ammonium chloride [R3m, No. 160] / GGA-PBE / total magnetic moment per atom 0.00 Bohr magnetons per atom
Th₃SiN [Pnma, No. 62] / r²SCAN / total magnetic moment per atom 0.00 Bohr magnetons per atom
KMo₂O₆ [Pmmn, No. 59] / r²SCAN / total magnetic moment per atom 0.00 Bohr magnetons per atom
MoSi2-type Au₂Al / r²SCAN / formation energy from the elements -0.31 eV atom⁻¹; vs experimental value: Au2Al (γ): formation enthalpy -104.7 kJ/mol